{"compound": "AlB2-type HfB2", "method": "r2SCAN+rVV10", "net magnetization [μB/atom]": 0.0}
{"compound": "Ca2DyPd3", "space_group": "Cmmm", "method": "DFT (r2SCAN)", "ρ [g/cm³]": 7.23, "E_compound − E_competing phases [meV/atom]": 0, "DOS(E_F) [per eV per atom]": 0.43}
{"compound": "Bi4Ge3O12", "space_group": "I-43d", "method": "hybrid DFT (HSE06)", "calculated energy gap [eV]": 5.0, "observed": "band gap = 4.1 eV (eulytite, 298 K, approximate value)"}
{"compound": "Bi15ScO24", "space_group": "P1", "method": "r2SCANh", "mean atomic volume [Å^3/atom]": 18}